DFT results

Crystal; Symmetry; System; Functional; Remark; Result
Ge5Si7; P3m1, no. 156; -1.5% (10-10) biaxial strain, out-of-plane dimension fixed; DFT (PBE); doubtful: the gap is so narrow that the bands may be crossed or inverted; calculated direct band gap 0.267 eV
SnSi2O6; C2, no. 5; (001)-plane biaxial strain: +1.5%; optB88-vdW; -; cell volume per atom 14.0 Å^3/atom
SmSbTe; P4/nmm, no. 129; (110)-plane biaxial strain: +2%; MACE-MPA-0 (machine-learned potential); -; cell volume per atom 30.5 Å^3/atom
Pt3Ni3As2; P-4m2, no. 115; -; PET-OMat-S (machine-learned potential); -; softest optical mode frequency at q = 0 (negative if unstable) -39.19 cm^-1
TaRuIrCo; Pmmm, no. 47; (100)-plane biaxial strain: -0.5%; r2SCAN meta-GGA; -; "length of lattice vector a 3.786 angstrom; lattice constant b 3.784 angstrom; cell length c 3.837 angstrom; D_calc 16.11 g/cc; mean distance to the closest neighbouring atom 2.676 angstrom; minimum first-shell coordination distance d_min of Ir 2.676 angstrom"
TaNb2P3; C2/m, no. 12; -; WC; -; N(E) within ~0.4 eV of EF 0.600 states/eV per atom
Rh2Pt; R32, no. 155; -; r2SCAN+rVV10; doubtful: it includes the strain energy of another functional's geometry; formation energy per atom 0.06 eV atom⁻¹
InAlSb2; P3m1, no. 156; uniaxial strain ε = +1% along [11-20]; HSE06 hybrid DFT; -; calculated direct band gap 0.876 eV